| Crystal | Symmetry | Method | Result |
|---|---|---|---|
| C32H28Cl4CuN6O2 | P-1 | r²SCAN+rVV10 | mean atoms-in-molecules (AIM) charge on N -0.54 e; mean atoms-in-molecules (AIM) charge on H 0.08 e; mean atoms-in-molecules (AIM) charge on Cu 1.09 e; mean atoms-in-molecules (AIM) charge on C 0.13 e; mean atoms-in-molecules (AIM) charge on O -1.16 e; mean atoms-in-molecules (AIM) charge on Cl -0.46 e |
| Cs2SnAs2S6 | P-3m1 | r²SCAN+rVV10 | mean atoms-in-molecules (AIM) charge on Cs 0.82 e; mean atoms-in-molecules (AIM) charge on Sn 1.67 e; mean atoms-in-molecules (AIM) charge on As 0.82 e; mean atoms-in-molecules (AIM) charge on S -0.83 e |
| AuSbS2 | R-3m | r²SCAN+rVV10 | mean atoms-in-molecules (AIM) charge on Au 0.17 e; mean atoms-in-molecules (AIM) charge on Sb 1.32 e; mean atoms-in-molecules (AIM) charge on S -0.75 e |
| KCaCrO4 | P21/m | r²SCAN+U | mean atoms-in-molecules (AIM) charge on K 0.88 e; mean atoms-in-molecules (AIM) charge on Ca 1.61 e; mean atoms-in-molecules (AIM) charge on Cr 2.04 e; mean atoms-in-molecules (AIM) charge on O -1.13 e |
| NpIBrF | R3m | r²SCAN+rVV10 | mean atoms-in-molecules (AIM) charge on Np 2.07 e; mean atoms-in-molecules (AIM) charge on I -0.59 e; mean atoms-in-molecules (AIM) charge on Br -0.66 e; mean atoms-in-molecules (AIM) charge on F -0.82 e |
| Cs3KCa2F9 | P-3m1 | r²SCAN | mean atoms-in-molecules (AIM) charge on Cs 0.92 e; mean atoms-in-molecules (AIM) charge on K 0.88 e; mean atoms-in-molecules (AIM) charge on Ca 1.66 e; mean atoms-in-molecules (AIM) charge on F -0.77 e |
| La3Ag4In2 | C2/m | r²SCAN | mean atoms-in-molecules (AIM) charge on La 1.43 e; mean atoms-in-molecules (AIM) charge on Ag -0.82 e; mean atoms-in-molecules (AIM) charge on In -0.51 e |
| NbMnNi | Imma | r²SCAN | mean atoms-in-molecules (AIM) charge on Nb 0.78 e; mean atoms-in-molecules (AIM) charge on Mn -0.01 e; mean atoms-in-molecules (AIM) charge on Ni -0.77 e |